First-principles data

Calculations on mobile electrons in trigonal Hf2Se3S [No. 164] with HSE06 + spin-orbit coupling yield a Seebeck coefficient at 600 K (doping 1e+18 per cm³) of -634 μV/K, a Seebeck coefficient at 600 K (doping 1e+19 per cm³) of -437 μV/K, a Seebeck coefficient at 600 K (doping 1e+20 per cm³) of -251 μV/K and a Seebeck coefficient at 600 K (doping 1e+21 per cm³) of -115 μV/K.